Computed values

crystal & symmetry & case & expt. & functional & result \\
\hline
stannic selenide & R3̄m, no. 166 & cell parameters taken from PtSe₂ & unstrained SnSe2 (CdI2 type (C6), P-3m1): smallest direct gap 1.62 eV (direct transition, optical absorption) & HSE06 & calculated minimum vertical band gap 1.336 eV \\
MnAlSi & P4/nmm, no. 129 & - & - & PBEsol & m_L (most magnetic element) 0.017 μB; Poisson's ratio from the Hill-averaged bulk and shear moduli 0.298; longitudinal sound speed in the polycrystalline material 7.414 km s⁻¹; polycrystalline transverse sound velocity 3.976 km s⁻¹; Debye temperature (elastic) 553.1 K \\